Calculated properties

Ti3Nb2Ge3 (P6_3/mcm) by r2SCAN meta-GGA => CIE L* 77, CIE 1976 a* coordinate -1, CIELAB b* 6, CIELAB chroma C* 6
HfTaCo (Fmmm) by r2SCAN meta-GGA => CIE L* 80, CIE 1976 a* coordinate 3, CIELAB b* 5, CIELAB chroma C* 6
Sc3Ni2Al (Fd-3m) by r2SCAN meta-GGA => CIE L* 80, CIE 1976 a* coordinate 0.00, CIELAB b* 5, CIELAB chroma C* 5
Zr3Ru (P4/mmm) by r2SCAN meta-GGA => CIE L* 79, CIE 1976 a* coordinate 0.00, CIELAB b* 0.00, CIELAB chroma C* 0.00
SrPd4CuIn2 (R-3m) by r2SCAN meta-GGA => CIE L* 80, CIE 1976 a* coordinate 2, CIELAB b* 9, CIELAB chroma C* 9
Ag2Zn (P-3m1) by r2SCAN meta-GGA => CIE L* 92, CIE 1976 a* coordinate 2, CIELAB b* 8, CIELAB chroma C* 8
LaNi2Si (Cmcm) by r2SCAN meta-GGA => CIE L* 78, CIE 1976 a* coordinate -3, CIELAB b* 5, CIELAB chroma C* 6
Ca4Al2Sn5 (P2/m) by r2SCAN meta-GGA => CIE L* 78, CIE 1976 a* coordinate 1, CIELAB b* 3, CIELAB chroma C* 4
Ta2Ru5ZnB2 (P4/mbm) by r2SCAN meta-GGA => CIE L* 78, CIE 1976 a* coordinate 0.00, CIELAB b* -1, CIELAB chroma C* 1
FrKSb3 (Fmmm) by r2SCAN+rVV10 => CIE L* 60, CIE 1976 a* coordinate -4, CIELAB b* -1, CIELAB chroma C* 4
Mg8PtZn2 (C2/m) by r2SCAN meta-GGA => CIE L* 91, CIE 1976 a* coordinate 0.00, CIELAB b* 0.00, CIELAB chroma C* 0.00
Sc2GaS4 (Fd-3m) by r2SCAN meta-GGA => CIE L* 47, CIE 1976 a* coordinate 0.00, CIELAB b* -14, CIELAB chroma C* 14
Ag5PTe2Se4 (Amm2) by r2SCAN+rVV10 => CIE L* 67, CIE 1976 a* coordinate 1, CIELAB b* 2, CIELAB chroma C* 2
Bi3Se4 (Cmmm) by r2SCAN+rVV10 => CIE L* 79, CIE 1976 a* coordinate -1, CIELAB b* -5, CIELAB chroma C* 5
NiBi3 (Pnma) by r2SCAN+rVV10 => CIE L* 80, CIE 1976 a* coordinate 1, CIELAB b* -1, CIELAB chroma C* 1
LaZn2AsN (Cmcm) by r2SCAN meta-GGA => CIE L* 68, CIE 1976 a* coordinate 3, CIELAB b* 0.00, CIELAB chroma C* 3